First-principles data

With AM05, we obtain for Au2HgGeTe4 (I-42m) an electronic density of states near the Fermi level (within about 0.2 eV) of 0.150 states/eV per atom.
With r2SCAN, we obtain for Hf2MoAu (Fm-3m) an electronic density of states near the Fermi level (within about 0.2 eV) of 0.749 states/eV per atom, a mean Fermi speed of 4.074 10⁵ m/s, an unscreened plasma energy averaged over polarisation directions of 4.970 eV and an orientationally averaged ρλ figure of merit of 9.555 10⁻¹⁶ Ω m².
Calculations on PdNiGe (P4/nmm) (+1% uniaxial strain along [110]) with r2SCAN yield an electronic density of states near the Fermi level (within about 0.2 eV) of 0.163 states/eV per atom, an energy relative to the unstrained structure of 0.824 meV per atom and an axial stress under uniaxial loading (tensile positive) of 1.929 GPa.
Calculations on ZrTiCo2Cu2In2 (P-4m2) (+1.6% biaxial strain in the (110) plane, other dimensions held) with HSE12s+SOC yield an electronic density of states near the Fermi level (within about 0.2 eV) of 0.405 states/eV per atom, an energy relative to the unstrained structure of 6.302 meV per atom and an average of the two in-plane principal stresses (tension taken as positive) of 3.911 GPa.
Calculations on intermetallic Sc3Zn2Ga (P4/mmm) with LDA yield an electronic density of states near the Fermi level (within about 0.2 eV) of 0.853 states/eV per atom.
Calculations on Y4Ga2Al (R-3m) (on the lattice of Ca4Ga2Al) with r²SCAN+SOC yield an electronic density of states near the Fermi level (within about 0.2 eV) of 0.892 states/eV per atom.
Calculations on intermetallic Sc3IrGa2Al3 (P-62m) with PBEsol yield an electronic density of states near the Fermi level (within about 0.2 eV) of 0.369 states/eV per atom, a modulus of rigidity (Hill average) of 75.36 GPa, a polycrystalline Young's modulus (Hill) of 184.1 GPa, an elastic stiffness coefficient c11 of 191.4 GPa, an elastic stiffness coefficient c12 of 54.28 GPa and an elastic stiffness coefficient c13 of 75.40 GPa.
With HSE06, we obtain for intermetallic Ir3In2Al (P4/mmm) ((001)-plane biaxial strain: +3.6%, cell clamped out of plane) an electronic density of states near the Fermi level (within about 0.2 eV) of 0.270 states/eV per atom, an energy relative to the unstrained structure of 54.03 meV per atom and an average of the two in-plane principal stresses (tension taken as positive) of 14.07 GPa.
Calculations on half-Heusler MgPdSb with HSE06 yield an electronic density of states near the Fermi level (within about 0.2 eV) of 0.352 states/eV per atom and a mean Fermi speed of 9.528 10⁵ m/s.
With rev-vdW-DF2, we obtain for La2PdZnAs2O2 (P-4m2) (+0.8% [100] uniaxial strain) an electronic density of states near the Fermi level (within about 0.2 eV) of 0.448 states/eV per atom.
Calculations on Hf3TiIr4 (Imm2) with HSE06 yield an electronic density of states near the Fermi level (within about 0.2 eV) of 0.334 states/eV per atom.
Calculations on La2AsTe (R-3m) with r²SCAN+SOC yield an electronic density of states near the Fermi level (within about 0.2 eV) of 0.437 states/eV per atom and a mean Fermi speed of 5.436 10⁵ m/s.
Calculations on InGa4As2Sb3 (R3m) with r2SCAN yield an electronic density of states near the Fermi level (within about 0.2 eV) of 0.025 states/eV per atom.
With r2SCAN, we obtain for intermetallic Fe2Co3Mn (P4mm) an electronic density of states near the Fermi level (within about 0.2 eV) of 0.639 states/eV per atom, a spin polarization near the Fermi level of -54.87 % and a maximum atom-resolved spin moment of 3.587 μB.
Calculations on intermetallic LaTi2Zn (P4/mmm) with HSE06 (remark: doubtful) yield an electronic density of states near the Fermi level (within about 0.2 eV) of 0.586 states/eV per atom.
Calculations on intermetallic La3Zn2Ga (P4/mmm) with HSEsol yield an electronic density of states near the Fermi level (within about 0.2 eV) of 0.883 states/eV per atom.